Simulation summary

- thermal ALD of ZrSi2 on Si-terminated ZrSi2(021) (axes c < a < b) from ZrCp2Cl2, then SiH3N(CH3)2, doses: 10 Pa for 2 s then 100 Pa for 10 s, with 5 s purges: a mean-field microkinetic model on RPBE//rev-vdW-DF2 (worse than guessing on published processes) (remark: this model missed its lab check; the model has no sink for the precursor's carbon, so any that stays limits growth; no growth of ZrSi2; that may be false, as this functional puts deposition too far uphill) net Si atom uptake per ALD cycle at 100 °C 0.00 atoms/nm², net Zr atom uptake per ALD cycle at 100 °C 0.00 atoms/nm², net Si atom uptake per ALD cycle at 200 °C 0.00 atoms/nm², net Zr atom uptake per ALD cycle at 200 °C 0.00 atoms/nm², net Si atom uptake per ALD cycle at 300 °C 0.00 atoms/nm², net Zr atom uptake per ALD cycle at 300 °C 0.00 atoms/nm²
- two-step thermal ALD cycle (Ti(CH₃CH(CH₃)O)4 / SiH₃CH₃) depositing TiSi₂ on Si-terminated C49-TiSi₂(021) with axes a < c < b, doses: 10 Pa for 2 s then 100 Pa for 10 s, with 5 s purges: a mean-field microkinetic model on r2SCAN+rVV10//rev-vdW-DF2 (worse than guessing on published processes) (remark: this model missed its lab check; growth from the precursor alone may be false; the model has no sink for the precursor's carbon, so any that stays limits growth; no growth of TiSi2, with solid C favoured; that may be false, as this functional puts deposition too far uphill) net Si atom uptake per ALD cycle at 200 °C 0.00 atoms/nm², net Ti atom uptake per ALD cycle at 200 °C 0.00 atoms/nm², net Si atom uptake per ALD cycle at 300 °C 0.020 atoms/nm², net Ti atom uptake per ALD cycle at 300 °C 0.00 atoms/nm²
- thermal ALD of Ti5Si3 on Si/Ti-terminated Ti5Si3(0001) from Ti(CH3)2Cp2, then SiH2Cl2, doses: 10 Pa for 2 s then 100 Pa for 10 s, with 5 s purges: a mean-field microkinetic model on r2SCAN+rVV10//rev-vdW-DF2 (worse than guessing on published processes) (remark: this model missed its lab check; the model has no sink for the precursor's carbon, so any that stays limits growth; some by-products' volatility is assumed; no growth of Ti5Si3, with solid TiCl3 favoured; that may be false, as this functional puts deposition too far uphill) net Si atom uptake per ALD cycle at 100 °C 0.00 atoms/nm², net Ti atom uptake per ALD cycle at 100 °C 0.00 atoms/nm²